Calculated properties

With LAK on r2SCAN geometries, we obtain for an O atom (bonded to 1 In and 2 Ga; 2.68 Å from the defect) at interstitial H (charge -1; as H on metal; nearest metals Ga at 1.6 Å, In at 2.3 Å, In at 2.9 Å, In at 3.5 Å and In at 3.6 Å) in amorphous In-Ga oxide (In:Ga = 2:1) (remark: such values missed their lab check; a learned potential made the glass; usually not the lowest form at this charge; includes a lasting rearrangement of the glass) a quadrupole coupling C_Q of ¹⁷O of 4.30 MHz.